DFT results

| Crystal | Space group | Functional | Calculated E_gap [eV] |
|---|---|---|---|
| HfZrTi2S4Se4 | #12 | BEEF-vdW | 0.0 |